{"compound": "acid hydrolysis of the Si–O bond in the SiO2 cluster model SiF3-OSi(OH)3 by aqueous H3O⁺", "system": "associative pathway, 2 additional explicit waters, etchant concentration 1 mol/L", "method": "ωB97M-V/C-PCM//B3LYP-D4", "remark": "this method missed its lab check; probably too high, as the hydronium must stay beside the bond", "Gibbs energy of the reactant complex relative to the separated reactants (25 °C) [kJ/mol]": 28.2, "Gibbs energy of the first transition state relative to the separated reactants (Si-O forms, 25 °C) [kJ/mol]": 53.5, "Gibbs energy of the first intermediate relative to the separated reactants (adduct, 25 °C) [kJ/mol]": 49.1, "Gibbs energy of the second transition state relative to the separated reactants (Si-O forms, 25 °C) [kJ/mol]": 76.2, "Gibbs energy of the second intermediate relative to the separated reactants (adduct, 25 °C) [kJ/mol]": 67.3, "Gibbs energy of the third intermediate relative to the separated reactants (adduct, 25 °C) [kJ/mol]": 58.7}
{"compound": "reaction in water in which H2SO5 oxidizes the Si–H bond of SiH2(SiH3)–H (a molecular model of silicon)", "system": "extra explicit H2O: 3, etchant: 1 M and preassociated, oxidation: single-step", "method": "ωB97M-V/C-PCM//B3LYP-D4", "remark": "this method missed its lab check", "Gibbs energy of the reactant complex relative to the separated reactants (25 °C) [kJ/mol]": 33.6, "Gibbs energy of the product complex relative to the separated reactants (25 °C) [kJ/mol]": -402.1}
{"compound": "aqueous cleavage of the Si-O bond of SiF-O at a corner of the prism Si6O9, on the edge between its two triangles, whose other corners bear H (a cluster model of SiO2) by OH⁻", "system": "associative pathway, 3 additional explicit waters, etchant concentration 1 mol/L", "method": "ωB97M-V/C-PCM//B3LYP-D4", "remark": "this method missed its lab check", "Gibbs energy of the reactant complex relative to the separated reactants (25 °C) [kJ/mol]": 44.2, "Gibbs energy of the first transition state relative to the separated reactants (Si-O forms and H transfer, 25 °C) [kJ/mol]": 47.5, "Gibbs energy of the intermediate relative to the separated reactants (adduct, 25 °C) [kJ/mol]": -46.7, "Gibbs energy of the second transition state relative to the separated reactants (Si-O breaks, 25 °C) [kJ/mol]": -7.1, "Gibbs energy of the product complex relative to the separated reactants (25 °C) [kJ/mol]": -46.7}
{"compound": "H3PO4-facilitated water attack on cluster-modeled SiGe (SiH2(OH)-GeH3) with Si-Ge bond rupture in an aqueous medium", "system": "3 extra explicit H2O, [etchant] = 1 M, direct route, no adduct", "method": "ωB97M-V/SMD//B3LYP-D4", "remark": "this method missed its lab check", "Gibbs energy of the reactant complex relative to the separated reactants (25 °C) [kJ/mol]": 20.5, "Gibbs energy of the first transition state relative to the separated reactants (Si-O forms, Si-Ge breaks and 2 H transfers, 25 °C) [kJ/mol]": 98.2, "Gibbs energy of the intermediate relative to the separated reactants (with the bond broken and a new group on the center, 25 °C) [kJ/mol]": 74.9, "Gibbs energy of the product complex relative to the separated reactants (25 °C) [kJ/mol]": -67.2}
{"compound": "H2O2-mediated Hf–O bond scission in the HfO2 model cluster HfF3-OHf(OH)3 in water without cleavage of the etchant's O–O bond", "system": "microsolvated by 3 extra waters, 1 mol/L etchant, metal binds the entering ligand first", "method": "LC-ωPBE-D3(BJ)/SMD//B3LYP-D4", "remark": "this method missed its lab check; includes the metal's uptake of water; the metal may hold too few waters; forms with a further bridge, which can be much lower, were left out", "Gibbs energy of the reactant complex relative to the separated reactants (25 °C) [kJ/mol]": -101.4, "Gibbs energy of the first transition state relative to the separated reactants (Hf-O forms, 25 °C) [kJ/mol]": -78.5, "Gibbs energy of the first intermediate relative to the separated reactants (with the bond whole and a new group other than water on the metal, 25 °C) [kJ/mol]": -118.3, "Gibbs energy of the second transition state relative to the separated reactants (H transfer, 25 °C) [kJ/mol]": -119.6, "Gibbs energy of the second intermediate relative to the separated reactants (with the bond whole and a new group other than water on the metal, 25 °C) [kJ/mol]": -135.3, "Gibbs energy of the third intermediate relative to the separated reactants (with the bond whole and a new group other than water on the metal, 25 °C) [kJ/mol]": -128.1}
{"compound": "the aqueous cleavage of the Si-O bond of Si(OH)3-OH by H3PO4", "system": "4 further explicit waters, etchant at 1 mol/L, associative path", "method": "ωB97M-V/C-PCM//B3LYP-D4", "remark": "this method missed its lab check", "Gibbs energy of the reactant complex relative to the separated reactants (25 °C) [kJ/mol]": 6.4, "Gibbs energy of the first transition state relative to the separated reactants (Si-O forms, 25 °C) [kJ/mol]": 67.5, "Gibbs energy of the first intermediate relative to the separated reactants (adduct, 25 °C) [kJ/mol]": 50.2, "Gibbs energy of the second transition state relative to the separated reactants (H transfer, 25 °C) [kJ/mol]": 61.9, "Gibbs energy of the second intermediate relative to the separated reactants (adduct, 25 °C) [kJ/mol]": 56.3, "Gibbs energy of the third intermediate relative to the separated reactants (adduct, 25 °C) [kJ/mol]": 42.4}
{"compound": "the aqueous oxidation of the Si-Si bond of Si(SiH3)3-SiH3 (a cluster model of silicon) by H2O2 with HF", "system": "3 further explicit waters, etchant at 1 mol/L, its parts already together, multistep oxidation", "method": "PBE0-D3(BJ)/SMD//B3LYP-D4", "remark": "this method missed its lab check", "Gibbs energy of the reactant complex relative to the separated reactants (25 °C) [kJ/mol]": 27.3, "Gibbs energy of the first transition state relative to the separated reactants (Si-F forms and 2 H transfers, 25 °C) [kJ/mol]": 72.9, "Gibbs energy of the first intermediate relative to the separated reactants (with the bond whole, 25 °C) [kJ/mol]": 70.8, "Gibbs energy of the second transition state relative to the separated reactants (Si-Si breaks, 25 °C) [kJ/mol]": 86.8, "Gibbs energy of the second intermediate relative to the separated reactants (with the bond broken and nothing in its place, 25 °C) [kJ/mol]": 76.7, "Gibbs energy of the third transition state relative to the separated reactants (Si-O forms, O-O breaks and H transfer, 25 °C) [kJ/mol]": 115.2}
{"compound": "wet-etch step in which aqueous OH⁻ breaks the Ge-Si bond of the SiGe cluster model Ge(SiH3)(OH)2-SiH3", "system": "no further explicit solvent waters, etchant at 1 M, associative pathway", "method": "ωB97M-V/C-PCM//B3LYP-D4", "remark": "this method missed its lab check; with so few waters the separated reactants lie too high, so the etchant seems too reactive", "Gibbs energy of the reactant complex relative to the separated reactants (25 °C) [kJ/mol]": -44.2, "Gibbs energy of the first transition state relative to the separated reactants (Ge-O forms and H transfer, 25 °C) [kJ/mol]": -16.5, "Gibbs energy of the first intermediate relative to the separated reactants (adduct, 25 °C) [kJ/mol]": -43.6, "Gibbs energy of the second transition state relative to the separated reactants (Ge-Si breaks, 25 °C) [kJ/mol]": -20.1, "Gibbs energy of the second intermediate relative to the separated reactants (with the bond broken and a new group on the center, 25 °C) [kJ/mol]": -22.8, "Gibbs energy of the third transition state relative to the separated reactants (H transfer, 25 °C) [kJ/mol]": -0.9}